First-principles data

With DFT (r2SCAN), we obtain for tetragonal Sc₂RuGa in P4/mmm, No. 123 a R(450 nm) of 46 %, a R(550 nm) of 50 %, a R(633 nm) of 49 % and a R(650 nm) of 50 %.